First-principles data

## Rh$_{2}$MgP (Pnma)
r2SCAN meta-GGA results
CIE L*: 74
colour parameter a*: 0.00
colour coordinate b*: 8
CIELAB chroma: 8

## Ag$_{2}$MgLa$_{8}$ (C2/m)
r2SCAN meta-GGA results
CIE L*: 86
colour parameter a*: -1
colour coordinate b*: 5
CIELAB chroma: 5